{"formula": "ordered HgSe0.75S0.25", "sg": "P-43m", "xc": "WC", "average volume per atom [A^3/atom]": 28.8}
{"formula": "ordered Sc0.5In0.5N", "sg": "P3m1", "xc": "PBEsol", "bulk modulus B_0 [GPa]": 139}